First-principles data

ordered W0.5Mo0.5S2, freestanding sheet, uniaxially strained in-plane by +2%, normal to a shortest lattice vector | HSE06@PBE | calculated lowest direct bandgap 2.171 eV